Relaxed structures from a DFT study of Cd on In's site in In2O3 (Ia-3)

They can include metastable forms and reference structures, such as a clean host or a free molecule. Learned potentials proposed many of the starting structures, and made any amorphous part.

A periodic cell (CdIn63O96, net moment 1 μB), relaxed in HSE06:
160
Lattice="0 -10.157 -10.157 0 -10.157 10.157 -10.157 0 10.157" pbc="T T T"
In -2.193 -10.153 -7.616
In 0 -7.618 -7.271
O -0.966 -11.576 -6.431
O -1.419 -8.807 -6.051
In -2.539 -12.345 -5.078
In -5.078 -10.157 -5.073
In 0 -10.157 -5.084
In -0.001 -5.079 -5.076
O -1.422 -13.89 -4.11
O -3.66 -8.808 -4.106
O -4.113 -11.576 -3.727
O -1.358 -11.118 -3.677
O -0.972 -6.497 -3.734
In -0.011 -12.687 -2.893
In -2.198 -15.235 -2.545
In -2.886 -10.153 -2.541
In -2.196 -5.079 -2.54
In -0.003 -17.784 -2.201
In -5.079 -12.695 -2.192
In 0 -7.614 -2.192
O -3.733 -14.262 -1.421
O -6.424 -11.126 -1.42
O -1.358 -9.171 -1.425
O -0.971 -13.825 -1.345
O -4.118 -8.733 -1.342
O -0.981 -3.654 -1.345
O -1.427 -16.589 -0.978
O -3.655 -11.498 -0.968
O -1.424 -6.415 -0.968
In -0.018 -15.256 -0.013
In -5.076 -15.232 0
In -2.535 -13.039 -0.005
In -7.618 -12.351 0
In -5.079 -10.157 0
In -0.002 -10.163 -0.015
In -2.537 -7.966 -0.002
In -5.061 -5.098 0.012
In -0.002 -5.075 0
In -2.543 -2.881 0.005
O -3.654 -16.573 0.968
O -1.422 -11.506 0.977
O -6.5 -8.813 0.973
O -3.652 -6.432 0.977
O -1.423 -1.341 0.968
O -0.961 -18.89 1.342
O -4.098 -13.811 1.345
O -6.047 -11.578 1.344
O -0.967 -8.744 1.341
O -4.107 -3.668 1.345
O -1.333 -14.269 1.42
O -8.811 -11.127 1.419
O -3.734 -9.189 1.421
O -6.419 -6.056 1.423
O -1.345 -4.106 1.421
In -0.009 -12.697 2.203
In -5.075 -7.627 2.201
In 0 -2.538 2.192
In -2.883 -15.236 2.54
In -7.273 -10.159 2.541
In -2.194 -10.157 2.538
In -2.881 -5.078 2.544
In -5.075 -12.695 2.883
In -5.067 -2.53 2.893
O -4.106 -16.654 3.733
O -1.342 -16.202 3.658
O -6.422 -14.264 3.66
O -9.188 -13.822 3.729
O -0.971 -11.58 3.738
O -3.732 -11.125 3.659
O -8.811 -9.184 3.655
O -6.049 -8.739 3.741
O -4.107 -6.501 3.736
O -1.344 -6.054 3.656
O -6.417 -4.11 3.663
O -3.72 -0.961 3.677
O -3.657 -13.89 4.108
O -6.494 -11.503 4.105
O -1.417 -8.815 4.107
O -8.736 -6.428 4.115
O -3.656 -3.733 4.111
In -2.539 -17.429 5.078
In -5.077 -15.235 5.076
In -7.621 -13.042 5.073
In -2.539 -12.35 5.079
In -5.082 -10.159 5.082
In -7.62 -7.972 5.088
In -2.539 -7.278 5.078
In -5.076 -5.081 5.082
In -0.002 -5.081 5.074
In -7.614 -2.885 5.084
O -6.499 -16.585 6.042
O -1.421 -13.891 6.049
O -8.738 -11.505 6.021
O -6.499 -6.43 6.05
O -3.661 -8.815 6.05
O -6.053 -13.821 6.428
O -4.108 -11.58 6.418
O -9.192 -8.735 6.421
O -0.971 -6.501 6.42
O -6.047 -3.665 6.428
O -6.425 -19.341 6.502
O -3.736 -16.203 6.499
O -8.818 -14.268 6.494
O -1.346 -11.126 6.497
O -6.428 -9.199 6.512
O -3.735 -6.054 6.5
O -8.813 -4.107 6.497
In -5.078 -17.775 7.271
In -0.003 -12.695 7.274
In -5.082 -7.623 7.278
In -7.288 -15.254 7.594
In -7.986 -10.167 7.625
In -2.884 -10.157 7.618
In -7.271 -5.078 7.619
In -5.071 -12.695 7.954
O -8.816 -16.212 8.734
O -3.746 -14.268 8.737
O -9.271 -11.506 8.748
O -6.413 -11.142 8.722
O -1.344 -9.189 8.736
O -8.815 -6.038 8.736
O -6.05 -16.649 8.811
O -4.111 -8.744 8.816
O -6.047 -6.494 8.812
O -9.188 -1.421 8.813
O -8.736 -18.969 9.184
O -6.484 -13.925 9.172
O -3.656 -11.505 9.18
O -8.74 -8.795 9.191
O -6.497 -3.731 9.189
In -7.618 -17.431 10.157
Cd -7.618 -12.399 10.158
In -5.078 -10.163 10.171
In -2.542 -7.966 10.159
In -7.618 -7.266 10.157
In -10.156 0 10.157
O -8.751 -13.926 11.142
O -6.496 -8.795 11.123
O -8.738 -3.732 11.125
O -9.185 -16.649 11.503
O -9.189 -6.494 11.501
O -5.964 -11.506 11.566
O -8.821 -11.143 11.591
O -3.721 -9.171 11.581
O -6.421 -6.038 11.578
In -5.079 -7.614 12.349
In -7.947 -15.254 12.72
In -7.249 -10.167 12.689
In -7.964 -5.078 12.695
In -10.153 -7.624 13.036
O -8.807 -9.2 13.802
O -9.183 -13.821 13.886
O -6.043 -8.734 13.894
O -6.497 -11.505 14.293
O -8.737 -6.43 14.264
In -10.153 -10.16 15.232
In -7.615 -7.971 15.226
O -8.741 -11.504 16.209
O -9.185 -8.739 16.573
In -7.962 -10.159 17.773

A periodic cell (CdIn63O96, charge +1, net moment 2 μB), relaxed in HSE06:
160
Lattice="0 -10.157 -10.157 0 -10.157 10.157 -10.157 0 10.157" pbc="T T T"
In -0.004 -10.158 -10.149
In -2.205 -10.163 -7.616
O -0.975 -11.57 -6.417
O -1.474 -8.814 -6.011
In -2.537 -12.361 -5.079
In -0.005 -10.154 -5.069
O -1.417 -13.894 -4.107
O -3.568 -8.846 -4.149
O -4.106 -11.558 -3.723
O -1.348 -11.136 -3.653
O -0.975 -6.483 -3.734
In 0 -12.696 -2.878
In -2.197 -15.24 -2.538
In -2.848 -10.227 -2.469
In -2.19 -5.074 -2.53
In -0.005 -17.778 -2.193
In -5.087 -12.707 -2.193
O -3.737 -14.272 -1.424
O -6.422 -11.121 -1.43
O -1.322 -9.193 -1.415
O -0.974 -13.816 -1.345
O -4.055 -8.796 -1.348
O -0.968 -3.659 -1.339
O -1.427 -16.583 -0.969
O -1.417 -6.425 -0.973
O -3.671 -11.531 -0.949
In -0.01 -15.237 0.005
In -2.536 -13.054 0.005
In -7.623 -12.352 0
In -5.086 -10.162 0.005
In -2.527 -7.965 0.003
In -5.07 -5.074 0.004
In -2.533 -2.883 0
O -3.66 -16.581 0.969
O -1.419 -11.502 0.967
O -6.5 -8.808 0.961
O -3.657 -6.427 0.961
O -1.422 -1.346 0.978
O -4.116 -13.814 1.341
O -6.058 -11.573 1.34
O -0.969 -8.737 1.345
O -4.098 -3.662 1.34
O -0.976 -18.896 1.365
O -1.345 -14.264 1.419
O -8.817 -11.125 1.425
O -3.736 -9.187 1.416
O -6.42 -6.048 1.413
O -1.34 -4.11 1.425
In 0 -12.696 2.192
In -5.078 -7.618 2.192
In 0 -2.539 2.202
In -2.889 -15.229 2.515
In -2.195 -10.159 2.534
In -7.283 -10.149 2.539
In -2.874 -5.086 2.539
In -5.075 -12.677 2.873
In -10.153 -7.615 2.882
In -0.004 -7.621 2.882
In -5.081 -2.558 2.873
O -1.333 -16.19 3.635
O -4.118 -16.637 3.729
O -6.413 -14.258 3.668
O -9.182 -13.823 3.74
O -0.973 -11.58 3.732
O -3.737 -11.118 3.656
O -8.836 -9.181 3.66
O -6.062 -8.732 3.728
O -4.094 -6.503 3.728
O -1.32 -6.054 3.66
O -6.42 -4.117 3.655
O -3.744 -0.976 3.669
O -3.637 -13.873 4.09
O -6.502 -11.497 4.104
O -1.416 -8.816 4.109
O -8.741 -6.419 4.109
O -3.655 -3.738 4.104
In -2.514 -17.348 5.043
In -10.151 -15.238 5.088
In -5.04 -15.176 5.061
In -7.62 -13.03 5.077
In -2.535 -12.341 5.08
In -5.082 -10.15 5.076
In -0.011 -10.172 5.079
In -7.622 -7.957 5.08
In -2.535 -7.279 5.081
In -5.075 -5.085 5.076
In -7.622 -2.895 5.079
In -5.117 -0.058 5.063
O -6.597 -16.542 6
O -3.658 -8.816 6.048
O -6.499 -6.42 6.048
O -1.425 -13.892 6.051
O -8.741 -11.498 6.05
O -6.421 -19.349 6.45
O -3.739 -16.2 6.45
O -6.051 -13.834 6.434
O -4.112 -11.58 6.416
O -9.193 -8.731 6.423
O -0.964 -6.504 6.423
O -6.045 -3.656 6.417
O -8.809 -14.255 6.505
O -1.344 -11.13 6.505
O -6.426 -9.182 6.494
O -3.731 -6.053 6.494
O -8.813 -4.107 6.504
Cd -5.075 -17.778 7.322
In 0 -12.697 7.279
In -5.078 -7.618 7.272
In -7.96 -10.152 7.619
In -2.884 -10.155 7.618
In -7.272 -5.081 7.618
In -7.309 -15.163 7.688
In -5.07 -12.686 7.964
In -10.152 -7.614 7.965
O -8.834 -16.199 8.741
O -3.734 -14.272 8.727
O -6.419 -11.121 8.733
O -1.343 -9.189 8.745
O -8.814 -6.046 8.745
O -6.1 -16.598 8.802
O -9.183 -11.576 8.812
O -4.107 -8.736 8.812
O -6.051 -6.499 8.812
O -9.189 -1.42 8.818
O -8.74 -18.967 9.184
O -6.485 -13.862 9.208
O -3.652 -11.503 9.185
O -8.73 -8.81 9.189
O -6.505 -3.732 9.185
In -7.629 -17.428 10.159
In -7.62 -12.339 10.162
In -10.147 -10.156 10.162
In -5.075 -10.155 10.151
In -2.541 -7.964 10.158
In -7.615 -7.271 10.159
In -10.153 -5.078 10.165
In -5.082 -5.08 10.151
O -8.738 -13.891 11.124
O -6.496 -8.811 11.126
O -8.734 -3.733 11.135
O -9.187 -16.657 11.502
O -6.04 -11.578 11.497
O -9.181 -6.497 11.524
O -8.812 -11.129 11.576
O -3.736 -9.188 11.579
O -6.421 -6.048 11.579
In -5.078 -7.618 12.347
In -7.962 -15.234 12.691
In -7.268 -10.164 12.672
In -7.951 -5.072 12.698
O -8.825 -9.202 13.792
O -9.185 -13.812 13.889
O -6.039 -8.756 13.886
O -6.519 -11.519 14.247
O -8.68 -6.421 14.306
In -10.147 -15.221 15.235
In -7.644 -8.049 15.199
O -8.732 -11.502 16.207
O -9.185 -8.754 16.579
In -7.968 -10.162 17.783

A periodic cell (CdIn63O96, net moment 1 μB), relaxed in HSE06:
160
Lattice="0 -10.157 -10.157 0 -10.157 10.157 -10.157 0 10.157" pbc="T T T"
In -2.199 -10.153 -7.614
In -0.009 -7.616 -7.266
O -0.972 -11.574 -6.422
O -1.434 -8.807 -6.037
In -2.54 -12.351 -5.08
In -0.003 -10.154 -5.077
O -1.419 -13.89 -4.111
O -3.644 -8.822 -4.094
O -4.101 -11.58 -3.732
O -1.34 -11.128 -3.657
O -0.942 -6.498 -3.733
In 0 -12.697 -2.887
In -2.185 -5.067 -2.55
In -2.195 -15.233 -2.543
In -2.875 -10.166 -2.541
In -0.005 -17.779 -2.196
In -5.083 -12.692 -2.198
O -3.733 -14.255 -1.426
O -6.423 -11.128 -1.412
O -1.349 -9.183 -1.416
O -0.97 -13.814 -1.347
O -4.093 -8.752 -1.311
O -0.967 -3.656 -1.347
O -1.418 -16.58 -0.973
O -3.658 -11.491 -0.968
O -1.415 -6.418 -0.97
In -0.002 -15.235 -0.002
In -2.539 -13.041 -0.002
In -7.623 -12.355 -0.002
In -5.09 -10.175 0.019
In -2.515 -7.948 0.017
In -5.066 -5.061 0.019
In -2.533 -2.881 -0.002
In -0.004 -0.003 0.001
O -3.657 -16.578 0.958
O -1.42 -11.5 0.965
O -6.501 -8.816 0.976
O -3.655 -6.42 0.975
O -1.421 -1.344 0.973
O -0.971 -18.894 1.35
O -4.11 -13.812 1.335
O -0.963 -8.737 1.348
O -1.345 -14.264 1.417
O -6.056 -11.584 1.351
O -8.814 -11.129 1.42
O -3.732 -9.186 1.412
O -6.424 -6.051 1.411
O -1.342 -4.108 1.421
O -4.1 -3.652 1.352
In 0 -12.697 2.192
In -5.078 -7.618 2.194
In 0 -2.54 2.197
In -2.886 -15.236 2.534
In -7.28 -10.161 2.546
In -2.192 -10.158 2.538
In -2.877 -5.075 2.546
In -5.076 -12.699 2.886
In -5.08 -2.537 2.886
O -4.112 -16.653 3.714
O -1.341 -16.201 3.654
O -6.419 -14.268 3.664
O -9.185 -13.818 3.735
O -0.972 -11.576 3.727
O -3.737 -11.118 3.653
O -8.819 -9.186 3.659
O -6.051 -8.736 3.732
O -4.105 -6.5 3.732
O -1.338 -6.05 3.658
O -6.42 -4.118 3.652
O -3.737 -0.967 3.664
O -3.654 -13.879 4.091
O -6.5 -11.501 4.109
O -1.423 -8.811 4.104
O -8.733 -6.425 4.103
O -3.657 -3.735 4.109
In -2.546 -17.406 5.086
In -5.064 -15.235 5.083
In -7.617 -13.042 5.077
In -2.538 -12.35 5.073
In -5.078 -10.157 5.077
In -0.005 -10.157 5.077
In -7.619 -7.963 5.079
In -2.538 -7.273 5.079
In -10.151 -5.079 5.077
In -5.078 -5.08 5.077
In -7.619 -2.886 5.073
O -1.401 -13.878 6.038
O -8.738 -11.503 6.045
O -3.659 -8.812 6.047
O -6.498 -6.425 6.046
O -6.514 -16.57 6.062
O -6.488 -19.429 6.425
O -3.669 -16.122 6.425
O -6.055 -13.813 6.425
O -4.11 -11.581 6.417
O -9.183 -8.742 6.423
O -0.973 -6.495 6.423
O -6.046 -3.656 6.418
O -8.817 -14.265 6.5
O -1.352 -11.123 6.496
O -6.422 -9.189 6.498
O -3.734 -6.048 6.498
O -8.805 -4.114 6.496
Cd -5.077 -17.775 7.319
In 0 -12.697 7.265
In -5.078 -7.618 7.271
In -7.281 -15.228 7.615
In -7.961 -10.161 7.614
In -2.886 -10.157 7.615
In -7.27 -5.079 7.615
In -5.073 -12.701 7.958
In -10.151 -7.615 7.961
O -8.807 -16.21 8.741
O -3.733 -14.265 8.745
O -6.423 -11.138 8.731
O -1.349 -9.188 8.742
O -8.808 -6.048 8.741
O -6.062 -16.642 8.845
O -9.186 -11.579 8.81
O -4.11 -8.739 8.808
O -6.046 -6.497 8.808
O -9.189 -1.423 8.81
O -8.741 -18.976 9.187
O -6.498 -13.903 9.188
O -3.657 -11.503 9.182
O -8.738 -8.813 9.184
O -6.5 -3.733 9.182
In -7.641 -17.446 10.174
In -7.618 -12.353 10.155
In -10.154 -10.159 10.155
In -5.078 -10.16 10.151
In -2.54 -7.965 10.155
In -7.617 -7.272 10.155
In -10.153 -5.077 10.158
In -5.078 -5.077 10.151
O -8.736 -13.893 11.122
O -6.499 -8.815 11.115
O -8.735 -3.735 11.13
O -9.193 -16.657 11.504
O -6.046 -11.582 11.492
O -9.185 -6.499 11.506
O -8.812 -11.13 11.573
O -3.733 -9.19 11.571
O -6.423 -6.047 11.571
In -5.078 -7.618 12.342
In -7.964 -15.236 12.695
In -7.271 -10.157 12.691
In -7.957 -5.083 12.7
In -10.147 -7.62 13.048
O -8.814 -9.192 13.811
O -9.185 -13.817 13.884
O -6.044 -8.74 13.872
O -6.503 -11.515 14.248
O -8.723 -6.429 14.276
In -5.093 -10.159 15.24
In -7.61 -7.986 15.244
In -10.153 -5.082 15.236
O -8.755 -11.516 16.195
O -9.214 -8.739 16.582
In -7.972 -10.169 17.764

A periodic cell (CdIn63O96, charge -1), relaxed in HSE06:
160
Lattice="0 -10.157 -10.157 0 -10.157 10.157 -10.157 0 10.157" pbc="T T T"
In -2.199 -10.158 -7.621
In -0.001 -7.625 -7.272
O -0.967 -11.577 -6.43
O -1.419 -8.813 -6.049
In -2.539 -12.347 -5.079
In 0.001 -5.078 -5.077
O -1.421 -13.888 -4.108
O -3.658 -8.814 -4.11
O -4.111 -11.577 -3.729
O -1.356 -11.122 -3.676
O -0.966 -6.501 -3.733
In -0.002 -12.687 -2.882
In -2.192 -15.235 -2.537
In -2.879 -10.158 -2.538
In -2.187 -5.081 -2.54
In -5.078 -12.696 -2.194
O -3.737 -14.267 -1.423
O -6.423 -11.127 -1.423
O -1.35 -9.178 -1.417
O -0.973 -13.824 -1.345
O -4.105 -8.746 -1.346
O -0.956 -3.657 -1.343
O -1.423 -16.584 -0.968
O -3.66 -11.506 -0.971
O -1.415 -6.421 -0.969
In -0.002 -15.245 0.013
In -2.538 -13.045 0.003
In -7.617 -12.349 -0.001
In -5.075 -10.159 -0.002
In -2.535 -7.966 -0.001
In -2.54 -2.888 -0.005
In -0.002 -0.002 0
O -3.662 -16.578 0.967
O -1.44 -11.503 0.973
O -6.498 -8.823 0.969
O -3.655 -6.427 0.965
O -1.418 -1.349 0.969
O -0.973 -18.903 1.344
O -4.121 -13.814 1.341
O -6.049 -11.579 1.34
O -0.976 -8.73 1.347
O -4.104 -3.667 1.343
O -1.371 -14.269 1.423
O -8.812 -11.127 1.421
O -3.736 -9.188 1.421
O -6.421 -6.058 1.421
O -1.341 -4.111 1.421
In -5.079 -7.618 2.189
In 0 -2.539 2.192
In -2.891 -15.238 2.538
In -7.27 -10.157 2.538
In -2.191 -10.163 2.535
In -2.886 -5.078 2.535
In -5.078 -12.695 2.882
In -5.076 -2.53 2.88
O -6.423 -14.265 3.647
O -4.111 -16.658 3.731
O -1.346 -16.209 3.66
O -9.189 -13.817 3.731
O -0.979 -11.582 3.742
O -3.738 -11.125 3.653
O -8.811 -9.188 3.656
O -6.046 -8.735 3.729
O -4.106 -6.499 3.731
O -1.345 -6.047 3.659
O -6.422 -4.11 3.655
O -3.722 -0.964 3.674
O -3.657 -13.892 4.105
O -6.497 -11.5 4.1
O -1.421 -8.813 4.109
O -8.738 -6.423 4.108
O -3.657 -3.731 4.106
In -2.539 -17.431 5.078
In -10.156 -15.233 5.082
In -5.079 -15.235 5.075
In -7.616 -13.043 5.075
In -2.539 -12.351 5.078
In -10.153 -10.159 5.077
In -5.081 -10.16 5.081
In -7.619 -7.963 5.077
In -2.539 -7.273 5.078
In -5.079 -5.076 5.073
In -7.619 -2.886 5.08
In -5.082 -0.002 5.078
O -6.497 -16.581 6.046
O -8.735 -11.505 6.021
O -3.657 -8.814 6.046
O -6.499 -6.417 6.044
O -1.421 -13.892 6.051
O -6.043 -13.81 6.39
O -4.099 -11.582 6.413
O -9.187 -8.736 6.42
O -0.972 -6.499 6.424
O -6.046 -3.66 6.424
O -6.424 -19.345 6.5
O -3.732 -16.21 6.495
O -8.813 -14.267 6.5
O -1.34 -11.126 6.502
O -6.428 -9.173 6.481
O -3.733 -6.047 6.496
O -8.812 -4.108 6.509
In -5.077 -17.782 7.27
In 0 -12.695 7.273
In -5.08 -7.621 7.269
In -7.266 -15.239 7.619
In -7.96 -10.167 7.627
In -2.887 -10.163 7.62
In -7.27 -5.077 7.617
In -10.156 -17.775 7.965
In -5.089 -12.698 7.961
In -10.153 -7.624 7.967
O -8.814 -16.215 8.733
O -3.707 -14.269 8.732
O -6.359 -11.085 8.658
O -1.342 -9.188 8.735
O -8.81 -6.04 8.737
O -6.049 -16.702 8.815
O -9.263 -11.497 8.75
O -4.102 -8.729 8.808
O -6.046 -6.494 8.806
O -9.186 -1.422 8.815
O -6.441 -13.957 9.13
O -8.737 -18.98 9.187
O -3.638 -11.503 9.181
O -8.735 -8.791 9.19
O -6.5 -3.731 9.186
In -5.076 -15.245 10.142
In -5.092 -10.164 10.145
In -7.618 -17.439 10.156
Cd -7.617 -12.375 10.156
In -10.143 -10.164 10.167
In -2.543 -7.966 10.156
In -7.618 -7.266 10.156
In -10.155 -5.077 10.156
In -5.08 -5.077 10.156
O -6.5 -8.791 11.122
O -8.735 -3.731 11.126
O -8.794 -13.957 11.182
O -9.186 -16.702 11.497
O -9.19 -6.494 11.505
O -5.972 -11.497 11.561
O -3.728 -9.178 11.573
O -6.425 -6.04 11.575
O -8.876 -11.086 11.653
In -5.082 -7.624 12.345
In -10.146 -12.698 12.351
In -7.968 -15.239 12.693
In -7.275 -10.167 12.685
In -7.965 -5.077 12.695
In -10.155 -7.621 13.043
O -8.806 -9.172 13.831
O -9.192 -13.81 13.922
O -6.048 -8.736 13.892
O -6.5 -11.504 14.29
O -8.736 -6.417 14.268
In -10.154 -10.16 15.231
In -7.616 -7.963 15.234
O -8.738 -11.501 16.212
O -9.189 -8.736 16.583
In -7.965 -10.157 17.774
